Computed values

TlLuBeS3 (Cmcm, No. 63) by r2SCAN => m_e* (DOS) 4.0 m_0, electron effective density of states (Nc) at room temperature 2e+20 cm^-3, energy difference between the first and second conduction bands 0.00 eV, hole effective mass 0.66 m_0, valence-band density-of-states effective mass 0.64 m_0, valence band effective density of states N_v at room temperature 1.3e+19 cm^-3